Task: estimate the SevenNet-l3i5 (machine-learned potential) result for Bi2SO5 in P1 (remark: without LO-TO splitting).
Answer: highest zone-center phonon 908 cm-1

Q: What does DFT-r2SCAN give for Mg2CuAlTe4 in I-42m (remark: without LO-TO splitting)?
A: The highest zone-center phonon is 304 cm-1.

Task: estimate the PET-MAD-S 1.6 (machine-learned potential) result for ordered In0.8Al0.2P0.6Sb0.4 in Imm2 (remark: without LO-TO splitting).
Answer: highest zone-center phonon 367 cm-1

Q: What does SevenNet-l3i5 (machine-learned potential) give for ZrTiPd2Si2 in P-4m2 (remark: without LO-TO splitting)?
A: The highest zone-center phonon is 302 cm-1.

Q: What does MACE-MPA-0 (machine-learned potential) give for CrIr2 in C2/m (remark: without LO-TO splitting)?
A: The highest zone-center phonon is 243 cm-1.

Task: estimate the SevenNet-l3i5 (machine-learned potential) result for BaMg2LaCo in P4/mmm (remark: without LO-TO splitting).
Answer: highest zone-center phonon 213 cm-1

Task: estimate the SevenNet-0 (machine-learned potential) result for InAl4N2Sb3 in R3m (remark: doubtful: it relaxed to a cell whose proportions differ from the given one's by over 8%; without LO-TO splitting).
Answer: highest zone-center phonon 637 cm-1

Task: estimate the PET-OMAD-S (machine-learned potential) result for Nb6W in R-3 (remark: without LO-TO splitting).
Answer: highest zone-center phonon 193 cm-1

Q: What does PET-OMat-S (machine-learned potential) give for Pt2Pd3Cu in P4/mmm (remark: without LO-TO splitting)?
A: The highest zone-center phonon is 221 cm-1.

Q: What does DFT-PBEsol give for Cd2HgSe2Te in P3m1 (remark: without LO-TO splitting)?
A: The highest zone-center phonon is 178 cm-1.

Task: estimate the PET-OMat-S (machine-learned potential) result for Ca2IrZnC in P4/mmm (remark: without LO-TO splitting).
Answer: highest zone-center phonon 763 cm-1

Q: What does MACE-MPA-0 (machine-learned potential) give for MnRuSi4 in P4/mmm (remark: without LO-TO splitting)?
A: The highest zone-center phonon is 442 cm-1.